Compound; Symmetry; Functional; Relative change in magnetic moment per unit volumetric strain, (dM/M)/(dV/V); Bulk modulus (K) [GPa]
La5Ge2Sb2; Cmce; r2SCAN+rVV10; -5.87; 43.0
Mo4Fe25; I-43m; r2SCAN; 0.99; 158
LaFe2AsN; Cmcm; r2SCAN; 0.75; 122
BaVS3; Cmc21; r2SCAN; 0.26; 29.2
Nb2Mn3Ge; P63/mmc; r2SCAN; 1.76; 128
Fe2Rh2Pt5; Fmmm; r2SCAN; 0.69; 243
Ti3Cr2Si3; P63/mcm; r2SCAN; 8.04; 146
orthorhombic Cr7C3; -; r2SCAN; 14.0; 200
MnCuAu5; P4/mmm; r2SCAN; 0.20; 135
V2AuN; R-3m; r2SCAN; 3.76; 194
W4FeIr5; P4/mmm; r2SCAN; 0.59; 334
LiV2O4; R-3m; r2SCAN+U; 0.23; 144
Ca3SnN; Pm-3m; r2SCAN; 0.62; 58.1
ScMg4In5; P4/mmm; r2SCAN; -0.17; 51.0
CuMn3Cr8S16; R3m; r2SCAN; 0.34; 91.9
Sc12Co6Si; Im-3; r2SCAN; 4.64; 79.9